[DFT-PBE] CsLa2Au3Si3 in P-6m2, hexagonal: magnetization M = 0.0 μ_B/atom
[r2SCAN+rVV10] pre-perovskite PbTiO3 in I4/m, tetragonal: mass density = 6.98 g cm⁻³, energy relative to competing phases = 21 meV per atom, cohesion energy = 5.89 eV/atom; vs expt.: PbTiO3 (P4mm): density = 7.9 g/cm³ (single crystal)
[our DFT code (r2SCAN)] Be-doped CuGaSe2 (10^16 cm⁻³) grown at 950 °C with an anion share of 0.5 and a Cu share of 1: acceptor ionization energy EA = 0.0408 eV, μ − μ_sat = -1.31 eV
[DFT-r2SCAN] SrLaNi2N2 in P-4m2, tetragonal, (001) surface, same orientation, cut at a different position: γ_surf = 1.6 J m⁻²
[r2SCAN+rVV10] ZrPt in Pmma, orthorhombic, (110) surface: γ_surf = 1.8 J m⁻²
[r2SCAN+rVV10] NaCl-type ThC: mass density = 10.60 g cm⁻³, cohesion energy = 7.46 eV/atom, electronic DOS g(EF) = 0.411 per eV per atom; vs expt.: density = 10.6 g/cm³ (cubic, 298 K), cohesive energy = 1435 kJ/mol (heats of formation)
[optB86b-vdW] Sc2CI2 in R-3m, rhombohedral: mass density = 5.16 g cm⁻³, electronic DOS g(EF) = 0.074 per eV per atom
[DFT-r2SCAN] RhGe2 in Cmce: average volume per atom = 16 Å³/atom
[Quantum ESPRESSO (PBE)] 21 µm of 3C-C, doped to 2e15 cm⁻³ (remark: an upper limit): log₁₀ tunnelling current density at breakdown = -20 A/cm²
[DFT-HSE06] CdSbBO5 in C2/c: theoretical minimum direct energy gap = 3.93 eV
[DFT-PBE] NbRh3 in I4/mmm: theoretical band-gap energy = 0.0 eV
[DFT-r2SCAN] Ir3Pt in R-3m, rhombohedral: formation energy per atom = 0.0 eV/atom